Cl$_6$NaPbSc (space group #163); r2SCAN+rVV10; ΔE$_f$ -2.06 eV/atom
AgAu$_6$Cu$_5$ (space group #71); DFT (r2SCAN); ΔE$_f$ -0.04 eV/atom